Computed values

At the DFT (LDA) level, Pu2Zn3Ga (R-3m, rhombohedral) (remark: doubtful: it includes the strain energy of another functional's geometry) shows an energy of mixing from PuZn2 and PuGa2 in the Fd-3m structure of -24.03 meV/atom.